Q: What does r2SCAN+rVV10 give for a surface N atom (bonded to 3 Ti, and to Zr of the adsorbate; level with the adsorbate-free surface's top heavy atom) beside the adsorbed product of the step N-H* + Zr(NMe2)4 → N-Zr(NMe2)3* + HNMe2 on (111)-oriented TiN with one NH on every N site of the next growth layer (adsorbed at an areal density of 1.08/nm²) (remark: an idealized termination; the product may have lower forms)?
A: The min. N-Ti bond distance is 1.95 Å, the longest N–Ti bond length is 2.01 Å and the interatomic distance of the N-Zr bond (substrate to adsorbate) is 2.21 Å.